interstitial H in amorphous In-Ga-Zn oxide (In:Ga:Zn = 1:3:2), 168-atom sample no. 7, Fermi level at the conduction band minimum, against ½H2 / DFT-HSE06 (remark: a learned potential made the glass; not checked against measurements) / E$_{f}$ at the most stable site (q = +1) -0.49 eV / E$_{form}$ at the most stable site (q = -1, hydride only for q = -1) 0.30 eV / ΔE$_{f}$ of OH adjacent to two trapped electrons at its lowest-energy site (q = -1) -0.19 eV
nitrogen adatom on iridium (111) / r2SCAN+rVV10 (remark: this method missed its lab check on barriers) / hopping barrier along the easiest diffusion direction 0.734 eV
bare W(110), WCl5 adsorbed on a full inhibitor layer of bis(dimethylamino)dimethylsilane (bound by SiMe2(NMe2)2 → SiC4H12N* + C2H6N*; 1.3 per nm²), less one molecule per cell,, 1.48 nm² cell / optB88-vdW//r2SCAN+rVV10 (remark: not checked against measurements) / molecular adsorption energy (negative if bound) -5.81 eV
low-density a-InGaZnO$_{4}$ (ρ = 5.24 g/cm³), O atom (bonded to 1 In, 1 Ga and 1 Zn at 1.82 to 2.06 Å), defect-free, quenched sample 1 / LAK on r2SCAN geometries (remark: such values missed their lab check; a learned potential made the glass) / C_Q (e²qQ/h) of ¹⁷O 5.02 MHz